DFT results

1. MnMg$_3$O$_4$ (space group Cmmm), start: HSE06: spin-polarised G₀W₀@HSE06 (with r2SCAN+U's spin-orbit coupling added) band gap by G0W0 from HSE06 with spin-orbit coupling 5.23 eV, splitting of the conduction edge between the spins by G0W0 from HSE06 with spin-orbit coupling 0.00 eV, margin from the conduction edge up to the lowest empty d level by G0W0 from HSE06 with spin-orbit coupling 2.04 eV
2. Co$_7$CrAs$_{24}$ (space group R-3): r²SCAN (remark: the magnetic order is undecided) net magnetic moment 0.00 μB/atom
3. In$_2$LiAsSe$_2$ (space group I-4m2): r2SCAN+rVV10 net magnetic moment 0.00 μB/atom
4. NaLi2NbSi4O12 (space group C2): r²SCAN volume 11.3 Å³/atom
5. (100) AlTaLi$_2$ surface (space group F-43m): r²SCAN surface energy 0.11 J/m2
6. TiBa$_4$O$_6$ (space group I4/mmm): r²SCAN shear modulus 49 GPa, Young's modulus 126 GPa
7. TiNi8Rh3Pt5Zn2Al13 (space group P1): r²SCAN formation energy -0.80 eV/atom
8. (100) La$_4$LiTe$_5$ surface (space group I4): r2SCAN+rVV10 surface energy 0.67 J/m2
9. RbB$_4$CN$_3$ (space group Pccn): HSE calculated least direct gap 2.43 eV, calculated band gap with spin-orbit coupling 1.89 eV
10. Ga$_5$AgSe$_8$ (space group P1): r2SCAN+rVV10 volume 24.4 Å³/atom
11. TmAgS2 (space group Pnma): HSE06 with spin-orbit coupling where it matters, at 300 K (remark: without spin-orbit coupling) density-of-states mass of the holes in HSE06 0.78 mₑ
12. chalcopyrite BeGeAs$_2$: r²SCAN formation energy -0.24 eV/atom
13. Cd$_2$Ge$_2$AsP$_3$ (space group C2): HSE calculated least direct gap 1.35 eV, calculated band gap with spin-orbit coupling 1.33 eV
14. rhombohedral Fe$_{17}$Y$_2$: r²SCAN density 7.17 g/cm³, energy above competing phases 12 meV/atom, cohesive energy 4.60 eV/atom, states at Fermi level 0.49 per eV per atom; vs measured: Fe17Y2 (Th2Ni17 type, P63/mmc): density = 7.266 g/cm³ (X-ray density)
15. CF-type monocalcium aluminate: r2SCAN+U ΔSCF, scaled to measurement estimated energy of Ce³⁺'s lowest 4f-5d absorption 2.65 eV
16. MgLu$_3$Ba$_6$HO$_9$Br$_4$ (space group Amm2): HSEsol net magnetic moment 0.00 μB/atom